## CsPb2HgBr8 [P-1, triclinic]
r2SCAN+rVV10 results
atomic volume: 33.1 A^3/atom

## Co3Al [Fm-3m, cubic]
r²SCAN results
ωp: 6.87 eV
root-mean-square Fermi velocity: 5.41 ×10⁵ m/s
product of electrical resistivity ρ and carrier mean free path λ: 8.22 ×10⁻¹⁶ Ω m²
spin polarization of the current: 83 %

## CaBi [P4/mmm, tetragonal]
r2SCAN+rVV10 results
interband part of Im ε(ω) at a photon energy of 0.5 eV: 3.6
interband part of Im ε(ω) at a photon energy of 0.75 eV: 1.1
interband part of Im ε(ω) at a photon energy of 1 eV: 0.69
interband part of Im ε(ω) at a photon energy of 1.25 eV: 0.61
interband part of Im ε(ω) at a photon energy of 1.5 eV: 1.1
interband part of Im ε(ω) at a photon energy of 2 eV: 4.5

## Ru5Si3 [Pbam, orthorhombic]
r²SCAN results
average Bader charge of Ru: -0.50 e
average Bader charge of Si: 0.83 e

## C24H16Cl2Cu2N2O2 [P-1, triclinic]
r2SCAN+rVV10 results
effective mass of electrons at an angle of 3° to the crystallographic a axis: 3.7 mₑ
electron effective mass at 11° from c*: 6.8 mₑ

## TiB [Pnma]
r²SCAN results
reflectance (λ = 450 nm): 46 %
reflectance (λ = 550 nm): 46 %
reflectance (λ = 633 nm): 47 %
reflectance (λ = 650 nm): 47 %

## Sc12AgIn3 [P4/mmm, tetragonal]
r²SCAN results
Sc 3d orbital occupancy per atom: 1.8
occupied Sc 3d band centre relative to EF: -1.02 eV
Ag 4d orbital occupancy per atom: 9.7
occupied Ag 4d band centre relative to EF: -4.85 eV
In 5s orbital occupancy per atom: 1.3
occupied In 5s band centre relative to EF: -5.85 eV

## Y5BiS4 [C2/m, monoclinic]
r²SCAN results
electric field gradient Vzz at Bi: -3.53 ×10²¹ V/m²
bismuth electric field gradient (EFG) asymmetry parameter: 0.84
magnitude of CQ(Bi): 36.0 MHz
maximum bismuth nuclear quadrupole resonance (NQR) frequency: 5.64 MHz

## Cu2ZnSnTe2Se2 [C2, monoclinic]
r2SCAN+rVV10 results
average Bader charge of Cu: 0.31 e
average Bader charge of Zn: 0.68 e
average Bader charge of Sn: 0.98 e
average Bader charge of Te: -0.43 e
average Bader charge of Se: -0.71 e

## Hf2ZrTaFe8 [P3m1, trigonal]
r2SCAN + SOC results
magnetocrystalline anisotropy constant: 0.33 MJ/m³
E_MAE: 0.045 meV per magnetic atom
anisotropy field Ba: 0.81 T
magnetic hardness parameter κ: 0.63
upper bound on (BH)_max: 211 kJ/m³
spin contribution to the magnetization: 1.03 T

## LaAsO3 [P2_1/m, monoclinic]
r2SCAN + SOC results
valence-band spin-splitting energy: 0.00 meV
k-linear spin-splitting coefficient of the valence band: 0.00 eV Å
spin-orbit-induced spin splitting in the conduction band: 0.00 meV
spin-splitting parameter α of the conduction band: 0.00 eV Å

## SrSeF6 [R-3m]
r²SCAN results
average atomic basin volume of strontium from Bader analysis: 16.9 Å3
average atomic basin volume of selenium from Bader analysis: 9.5 Å3
average atomic basin volume of fluorine from Bader analysis: 13.6 Å3